Calculated properties

Task: estimate the rev-vdW-DF2 result for O2_ads → 2 O_ads on Ir(111) (PF3 precoverage = 2.9 nm⁻²) (1.03 nm² cell) (remark: this method missed its lab check on clean surfaces' barriers).
Answer: activation energy from the adsorbed reactant 0.14 eV, reverse activation energy relative to the separately adsorbed products 2.39 eV and ΔE_TS relative to the clean surface (gas-phase reference for both) 0.05 eV